Simulation summary

formula & space group & system & functional & result \\
\hline
SnSi3O8 & Cmmm & -1.2% uniaxial strain along [100] & PBEsol & d_max from Si to its first coordination shell 1.894 Å; mean transverse strain ε_trans 0.190 % \\
Ge2Si3 & Cm & at 2 GPa & PBE & d_max from Si to its first coordination shell 2.421 Å; volume change -2.408 % \\
forsterite (Mg2SiO4) & Pnma & +1.6% [100] uniaxial strain & r2SCAN & d_max from Si to its first coordination shell 1.661 Å; mean transverse strain ε_trans -0.322 % \\
ordered Ge0.4Si0.6O2 & C2 & under biaxial strain of +1% in the (001) plane & PBE & d_max from Si to its first coordination shell 1.645 Å \\
ordered Ge0.5Si0.5O2 & P21/c & -1% [001] uniaxial strain & PBE & d_max from Si to its first coordination shell 1.861 Å; mean transverse strain ε_trans 0.261 % \\
Sn3GeSi2N8 & Pm & under biaxial strain of -1.6% in the (010) plane & PBE & d_max from Si to its first coordination shell 1.837 Å; perpendicular strain ε_⊥ along the (010) normal 0.769 % \\
ordered NiSi0.25Ge0.75 & Pmn21 & +3% [001] uniaxial strain & r2SCAN & d_max from Si to its first coordination shell 2.431 Å; mean transverse strain ε_trans -1.056 % \\
HfZr5Ti4Si6 & Amm2 & +3% biaxial strain in the (001) plane & PBE & d_max from Si to its first coordination shell 3.208 Å; perpendicular strain ε_⊥ along the (001) normal -1.562 % \\
Ti4PtNi3Si4 & Pm & under biaxial strain of -2.4% in the (001) plane & r2SCAN & d_max from Si to its first coordination shell 2.676 Å; perpendicular strain ε_⊥ along the (001) normal 1.715 % \\
kyanite (Al2SiO5) & - & -1.5% [001] uniaxial strain & r2SCAN & d_max from Si to its first coordination shell 1.647 Å; mean transverse strain ε_trans 0.371 % \\
YScSi2O7 & C2 & under biaxial strain of +1.6% in the (100) plane & PBEsol & d_max from Si to its first coordination shell 1.656 Å; perpendicular strain ε_⊥ along the (100) normal -1.356 % \\
ordered Sn0.5Si0.5O2 & P21 & P = 5 GPa & PBEsol & d_max from Si to its first coordination shell 1.711 Å; volume change -20.42 % \\
ZrTi7Si8 & Amm2 & -1.6% biaxial strain in the (100) plane & PBEsol & d_max from Si to its first coordination shell 3.041 Å; perpendicular strain ε_⊥ along the (100) normal 1.551 % \\
ordered Si0.5Ge0.5 & C2/c & P = 2 GPa & r2SCAN & d_max from Si to its first coordination shell 2.383 Å; volume change -2.222 % \\
ordered NiGe0.5Si0.5 & Pmm2 & +2% [100] uniaxial strain & PBE & d_max from Si to its first coordination shell 2.773 Å; mean transverse strain ε_trans -0.979 % \\
ordered TiGe0.25Si1.75 & C2 & -3% [001] uniaxial strain & PBEsol & d_max from Si to its first coordination shell 3.182 Å; mean transverse strain ε_trans 0.551 % \\
PtPdGeSi & P21/m & +0.5% biaxial strain in the (100) plane & r2SCAN & d_max from Si to its first coordination shell 2.590 Å; perpendicular strain ε_⊥ along the (100) normal -0.474 % \\
CoNiGeSi & Pmc21 & under biaxial strain of -2.25% in the (100) plane & PBE & d_max from Si to its first coordination shell 2.756 Å; perpendicular strain ε_⊥ along the (100) normal 3.858 % \\
ordered Si0.5Ge2.5N4 & Pm & under biaxial strain of +2.4% in the (001) plane & PBEsol & d_max from Si to its first coordination shell 1.818 Å; perpendicular strain ε_⊥ along the (001) normal -2.029 % \\
Ge7Si & Pmm2 & -3% biaxial strain in the (100) plane & PBEsol & d_max from Si to its first coordination shell 2.404 Å; perpendicular strain ε_⊥ along the (100) normal 1.811 % \\
W2MoSi6 & C222 & under biaxial strain of +2.4% in the (100) plane & PBEsol & d_max from Si to its first coordination shell 2.738 Å; perpendicular strain ε_⊥ along the (100) normal -1.130 % \\
Ni3PtSi4 & Pm & -1.2% [001] uniaxial strain & r2SCAN & d_max from Si to its first coordination shell 2.767 Å; mean transverse strain ε_trans 0.384 % \\
ZrTiSi4 & F222 & - & r2SCAN & d_max from Si to its first coordination shell 3.316 Å \\
Si5C7 & Cm & under biaxial strain of +0.5% in the (010) plane & r2SCAN & d_max from Si to its first coordination shell 2.768 Å; perpendicular strain ε_⊥ along the (010) normal -0.041 % \\